| crystal | symmetry | system | method | remark | result | experiment |
|---|---|---|---|---|---|---|
| Hg2SnSiP4 | I-4 | - | r2SCANh | - | static relative permittivity 16.3 | - |
| MgVS2 | P4/mmm | - | r2SCAN+rVV10 | - | density 3.46 g/cc; decomposition energy (negative if stable) 75 meV/atom; E_coh per atom 4.67 eV per atom | - |
| Ti2CoCuSn2 | P-4m2 | temperature: 300 | r2SCAN meta-GGA | - | maximum directional lattice thermal conductivity at 300 K from the Boltzmann transport equation with r2SCAN 12.93 W/m·K; lattice contribution to the thermal conductivity at 300 K (directional average, single isotope per element, r2SCAN + BTE) 12.42 W/m·K; fractional four-phonon contribution to the inverse lifetime of heat-carrying phonons at 300 K from Boltzmann transport theory at the r2SCAN level 3.0 %; κ-weighted median phonon MFP (r2SCAN, BTE, 300 K) 75.8 nm; κ_lat along the a axis at 300 K from the phonon Boltzmann equation in r2SCAN 12.93 W/m·K; κ_lat,b (300 K, BTE, r2SCAN) 12.93 W/m·K | - |
| VN | P63mc | - | r2SCAN meta-GGA | - | density 5.11 g/cc; decomposition energy (negative if stable) 389 meV/atom; E_coh per atom 5.70 eV per atom; density of states at the Fermi level 0.45 per eV per atom | VN (NaCl type, Fm-3m): cohesive energy 6.24 eV per atom; VN (face-centred cubic, Fm-3m): density 6.13 g/cm³ |
| BeCd2ZnAs8 | P1 | - | r2SCAN meta-GGA | - | EPC constant λ at a p-type doping level of 0.1 holes/atom (r2SCAN) 0.96; r2SCAN logarithmically averaged phonon energy ħω_log at a doping of 0.1 holes per atom 10.5 meV; anisotropic Tc at a doping of 0.1 holes per atom (r2SCAN) 8.4 K; r2SCAN superconducting transition temperature at a doping of 0.1 holes per atom 7.7 K | - |
| (201) BiTeF surface | P4/nmm | - | r2SCAN meta-GGA | perhaps lowered by a distortion | surface energy 0.10 J/m^2 | - |
| (110) TiSnO4 surface | Pnc2 | - | r2SCAN meta-GGA | - | ionization potential 8.22 eV | - |
| (211) CaLaIn6 surface | Fm-3m | - | r2SCAN meta-GGA | - | work function 3.61 eV | - |
| Cu3Au3Ta2Te8 | R3m | - | r2SCAN meta-GGA | - | calculated energy band gap 1.30 eV | - |
| Na3P | P213 | temperature: 600, bands: hse06, doping: 21 | Boltzmann transport at a constant relaxation time (r2SCAN's bands fitted to HSE06's, with spin-orbit coupling) | - | (S²σ)_max for electron doping (CRTA, τ = 10 fs, T = 600 K) 3.8 μW/(cm K²); maximum n-type power factor along the best axis at 600 K (τ = 10 fs) 3.8 μW/(cm K²); n-type PF_best/PF_worst at 600 K and the optimal doping for the best axis 1.0; Seebeck coefficient at 600 K and a hole concentration of 10²¹ cm⁻³ in the constant relaxation time approximation 189 μV K⁻¹; m*_cond (p = 10²¹ cm⁻³, T = 600 K) 1.37 m_e; hole complexity factor at 600 K and p = 10²¹ cm⁻³ 5.7 | - |
| CsKSb | R-3m | - | HSE06 with spin-orbit coupling | - | SOC-included electronic gap at the HSE06 level 0.74 eV; signed inversion gap at the HSE06 level (positive if normal, negative if inverted) 0.78 eV | - |
| Mg2In4Se3S5 | R3m | - | r2SCAN+rVV10 | - | formation enthalpy -0.99 eV per atom | - |
| Sr4TiTa3O12 | Cmmm | - | r2SCAN meta-GGA | - | density 7.32 g/cc; decomposition energy (negative if stable) 33 meV/atom; E_coh per atom 6.73 eV per atom; density of states at the Fermi level 0.22 per eV per atom | - |
| SrPbS2 | P4/mmm | - | r2SCAN+rVV10 | - | V/N 26.7 A^3/atom | - |
| ZnGa2GeN4 | I-42m | temperature: 300, grain: 20 | Boltzmann equation in PBEsol | - | directionally averaged lattice thermal conductivity κl at 300 K from the phonon BTE with PBEsol force constants 89.11 W/m·K; PBEsol Boltzmann-transport lattice thermal conductivity κl along the lowest-κ direction at 300 K 87.55 W/m·K; ratio of κph in the most conductive direction to that in the least conductive (300 K, Boltzmann equation, PBEsol) 1.05; mean relative phonon linewidth at 300 K (BTE, PBEsol) 0.38 %; interband tunnelling share of κ_lat at 300 K (Boltzmann equation, PBEsol functional) 0.23 %; average lattice thermal conductivity for a grain size of 20 nm at 300 K (BTE, PBEsol) 11.08 W/m·K | - |
| ScIn5S9 | P63cm | - | TASK | - | calculated direct–fundamental bandgap difference (TASK) 0.13 eV | - |
| AgGaSiS4 | I-4 | - | r2SCAN meta-GGA | - | modulus of elasticity in shear 20 GPa; Young's modulus (Y) 52 GPa | - |
| Zn3GaAl4 | R-3m | - | r2SCAN meta-GGA | - | V/N 15.5 A^3/atom | - |
| Zr2CoNiGeSb | R3m | - | r2SCAN meta-GGA | - | V/N 17.7 A^3/atom | - |
| ScMgPt2 | P4/mmm | - | r2SCAN+rVV10 | - | K0 148 GPa | - |
| Ba6Ru2NH12F | P4/mnc | - | r2SCAN meta-GGA | - | formation enthalpy -0.88 eV per atom | - |
| chalcopyrite MgSiP2 | - | - | r2SCAN meta-GGA | - | formation enthalpy -0.53 eV per atom | - |
| Ag3Ge5As6 | I-43m | - | r2SCAN with the gap of HSE06, with independent particles | - | extinction coefficient κ of the film at a wavelength of 365 nm 2.67; n_film(365 nm) 3.58 | - |
| YNi2ScO7 | Imma | temperature: 300 | r2SCAN+U | - | phonon thermal conductivity κph in the direction where it is highest, from the Boltzmann equation with r2SCAN+U at 300 K 4.47 W/m·K; directionally averaged isotopically pure lattice thermal conductivity κ_lat at 300 K from the Boltzmann transport equation with r²SCAN+U 4.10 W/m·K; four-phonon contribution to the total scattering rate of heat-carrying phonons at 300 K (BTE, r2SCAN+U) 13.5 %; mean free path at which the normalized cumulative κph reaches 0.5 at 300 K in r²SCAN+U BTE calculations 16.7 nm; κL along a at 300 K (BTE, r2SCAN+U) 4.08 W/m·K; b-axis lattice thermal conductivity κl at T = 300 K from Boltzmann transport theory at the r²SCAN+U level 3.69 W/m·K | - |